[HSE06 on r²SCAN geometries] a-InGaZnO4, O atom (bonded to 2 In and 2 Ga; to 3 In and 2 Ga without the defect; 3.89 Å from the defect) at an O vacancy (charge +2; the missing O was bonded to 2 In, 1 Ga and 1 Zn; nearest metals In at 2.3 Å, Zn at 2.4 Å, In at 2.5 Å, Ga at 2.8 Å and Zn at 3.3 Å) (remark: such values missed their lab check; a learned potential made the glass): quadrupole coupling C_Q of ¹⁷O = -2.75 MHz
[r²SCAN+rVV10] amorphous SiO2 surface bearing 4.1 OH groups per nm², bis(cyclopentadienyl)dimethylhafnium adsorbed on a full inhibitor layer of trimethoxy(propyl)silane (bound by Si(nPr)(OMe)3 + H* → SiC5H13O2* + CH4O; 2.8 per nm²), in-plane cell area 1.45 nm² (remark: one patch of a glass that a learned potential made; the slab has a lower form): shortest distance from the molecule's H to an inhibitor's O = 2.19 Å, height of the precursor's Hf above the undisturbed layer's top heavy atom = 2.6 Å, net Bader charge of the adsorbed molecule = 0.00 e
[harmonic transition-state theory on optB88-vdW//rev-vdW-DF2] reaction Ru(CH2CHCH2)2* + O* → Ru(CH2CHCH2)(CH2CHCH)* + OH* on the Ru(0001) surface (remark: the same calculation in rev-vdW-DF2 missed its lab check on barriers; a lower path, on which other bonds change too, may exist; the barrier may be far too high, as the path may not begin at the reactant's lowest pose): log10 of the forward rate constant in s⁻¹ (200 °C, per site at unit coverages) = -2.9, log10 of the forward rate constant in s⁻¹ (300 °C, per site at unit coverages) = 0.0, log10 of the forward rate constant in s⁻¹ (400 °C, per site at unit coverages) = 2.0, log10 of the backward rate constant in s⁻¹ (300 °C, per site at unit coverages) = 0.8
[transition-state theory on ωB97M-V//r²SCAN+rVV10] amorphous Al2O3 surface bearing 7.2 OH groups per nm², reaction OH* + pyrrole → NC4H4* + H2O, 10 Pa gas pressure, 1.11 nm² cell (remark: r2SCAN+rVV10 missed its lab check on sticking probabilities; includes a surface proton's move; one patch of a glass that a learned potential made; other bonds change too; the slab has a lower form): log10 of the net rate per site in s⁻¹, ignoring competing reactions (150 °C) = -7.7, log10 of the net rate per site in s⁻¹, ignoring competing reactions (250 °C) = -5.6, log10 of the net rate per site in s⁻¹, ignoring competing reactions (350 °C) = -4.2, log10 of the net rate per site in s⁻¹, ignoring competing reactions (450 °C) = -3.2
[r²SCAN+rVV10] isolated slab with 6 metal-atom layers built from bulk P42/nmc ZrO2 in the (110) orientation, 2 oxygen per 26 Å² of each face exchanged for 2 fluorine apiece, indices for lattice parameters 3.6, 3.6 and 5.2 Å (remark: not checked against measurements; it may have no barrier to the lower form; only metastable): mean bond length of F bound to 2 cations (at the face with the lower vacuum level) = 2.12 Å, mean Bader charge of F bound to 2 cations (at the face with the lower vacuum level) = -0.75 e
[ωB97M-V//r²SCAN+rVV10] hydroxylated monoclinic HfO2(-111), with 2.3 terminal OH and 2.3 bridging OH per nm², reaction O-H* + SiMe3(OMe) → O-SiMe3* + MeOH (first ligand exchange), 1.31 nm² cell (remark: not checked against measurements): adsorption energy before reaction (negative if bound) = -1.46 eV, reaction energy (from the separated reactants to the separated products) = -0.07 eV, reaction energy (from the separated reactants to the separated products, at the best site found) = -0.64 eV, reaction energy (from the separated reactants to the adsorbed products, before desorption) = -1.23 eV, desorption energy of the gaseous product = 1.16 eV